Computed values

a Si dangling bond (backed by three Si) near the interface of HfSiO4 on Si(001), 0.6 Å into the Si from interface 1, the upper (001) face of Si against HfSiO4, total charge +1, reaction: Si-H + H on an anion → bare Si + H2 / r2SCAN + harmonic transition-state theory (remark: one path at one site in one model; the H2 is bound to the site; the reactants have a lower arrangement; only H's modes are counted, with one too many at the saddle; no tunnelling; the same calculation in HSE06 missed its lab check) / deuterium kinetic isotope effect (kH/kD) on the forward rate constant at 125 °C: 2.1 / deuterium kinetic isotope effect (kH/kD) on the forward rate constant at 400 °C: 1.4
C DB backed by three Si atoms near the 4H-SiC(1-100)/SiO2 interface, 1.2 Å into the 4H-SiC from interface 2, total charge 0, reaction: C• + H2 → C-H + H / r2SCAN + harmonic transition-state theory (remark: one path at one site in one model; only H's modes are counted; no tunnelling; the same calculation in HSE06 missed its lab check) / deuterium kinetic isotope effect (kH/kD) on the forward rate constant at 125 °C: 3.2 / deuterium kinetic isotope effect (kH/kD) on the forward rate constant at 400 °C: 2.5 / factor by which the reverse reaction is faster with hydrogen than with deuterium at 125 °C: 2.2 / factor by which the reverse reaction is faster with hydrogen than with deuterium at 400 °C: 1.8